DFT results

MgIn2HfN4 (P2/m) | LAK | hole eff. mass (directional harmonic avg.): 0.511 m_e